Simulation summary

crystal, system, method, remark, core-level C 1s binding-energy shift (relative to C bonded to 2 O and C in gaseous EtCOOH) [eV]
TMS-functionalized α-cristobalite SiO2(101) with 2.4 O-TMS and 2.4 OH per nm², "C atom (in C3H6O2; bonded to 2 O and C, and to C of the surface) of reacted EtCOOH (turned into C4H9O2 (with CH3 from the slab, on Si)), 0.61 nm⁻² coverage", PBEsol ΔSCF on r2SCAN+rVV10 geometries, not checked against measurements; one of several forms of this termination; other products may be lower, -2.30